First-principles data

r2SCAN gives tetragonal Ag$_3$PdHf$_2$ in #99 a unit-cell edge length a of 3.500 Å and a c of 8.797 Å. HSE06 predicts that monoclinic HgPdTl$_2$Cl$_6$ in #12 has a unit-cell edge length a of 11.82 Å, a unit-cell parameter b of 7.019 Å, a c of 8.326 Å, a calculated density of 4.907 g/cm^3, a mean NN distance of 2.479 Å and a β angle of the conventional unit cell of 114.5 deg. PBEsol gives the point defect Ag$_{Ni}$ in tetragonal Al$_5$NiFe$_4$ in #123 (1 in 4) a unit-cell edge length a of 2.875 Å, a c of 14.19 Å, a ⟨d⟩ from the doped site to its 8 NNs of 2.606 Å and a relative change in mean atomic volume of 1.669 %. r2SCAN predicts that the point defect Si$_{N}$ in triclinic K$_2$N$_2$F in #2 (1 in 14) has a unit-cell edge length a of 3.802 Å, a unit-cell parameter b of 4.042 Å, a c of 7.352 Å, a d$_{avg}$ (doped site to nearest atom) of 1.604 Å and a relative change in mean atomic volume of 5.092 %. r2SCAN predicts that Si substituting for Ga (5-fold site) in La2ZnGa3Al4 in P-4m2 (1 in 12) has a unit-cell edge length a of 4.375 Å, a c of 10.59 Å, a ⟨d⟩ from the doped site to its 5 NNs of 2.573 Å and a relative change in mean atomic volume of -0.164 %. r2SCAN predicts that monoclinic In$_2$Pt$_2$Sr in #12 has a unit-cell edge length a of 10.57 Å, a unit-cell parameter b of 4.468 Å, a c of 5.307 Å, a calculated density of 9.825 g/cm^3, a mean NN distance of 2.802 Å and a β angle of the conventional unit cell of 107.4 deg. r2SCAN gives the point defect Ti$_{Hf}$ in hexagonal In$_2$Pt$_4$HfSc in #187 (1 in 4) a unit-cell edge length a of 4.467 Å, a c of 8.557 Å, a ⟨d⟩ from the doped site to its 8 NNs of 2.892 Å and a relative change in mean atomic volume of -0.576 %. r2SCAN predicts that orthorhombic Co$_3$Ir$_5$ in #65 has a unit-cell edge length a of 7.416 Å, a unit-cell parameter b of 7.583 Å and a c of 3.744 Å. r2SCAN predicts that the point defect Cr$_{Si}$ in tetragonal Ba$_3$SiO$_5$ (tribarium silicate) in #140 (1 in 4) has a unit-cell edge length a of 7.297 Å, a c of 11.38 Å, a ⟨d⟩ from the doped site to its 4 NNs of 1.761 Å and a relative change in mean atomic volume of 0.941 %. r2SCAN gives trigonal Sn$_5$Ge$_4$Si$_3$ in #156 a unit-cell edge length a of 4.214 Å and a c of 21.06 Å. r2SCAN+D3(BJ) gives As substituting for Te (site 2 of 4) in HfTiTe4 in P-3m1 (1 in 24) a unit-cell edge length a of 3.876 Å, a c of 26.19 Å, a ⟨d⟩ from the doped site to its 3 NNs of 2.519 Å and a relative change in mean atomic volume of -0.798 %. r2SCAN gives the point defect Pb$_{Ga}$ in rhombohedral Ga$_3$Zn$_3$Hf in #166 (1 in 12) a unit-cell edge length a of 5.560 Å, a c of 14.21 Å, a ⟨d⟩ from the doped site to its 10 NNs of 2.923 Å and a relative change in mean atomic volume of 2.165 %.